DFT results

[r2SCAN on HSE06 geometries] rutile SnO2 [P42/mnm], Bi on Sn's site, charge 0, spin 1/2, about D2h symmetry, nucleus: Sn with 6 O at 2.06 to 2.07 Å, 5.73 Å from the atom with the most spin, mean of 8 alike (remark: the isotropic part lacks core polarization): Fermi contact term of the ¹¹⁹Sn hyperfine interaction = -69.8 MHz, anisotropic ¹¹⁹Sn hyperfine coupling constant b (A∥ = a + 2b) = -0.28 MHz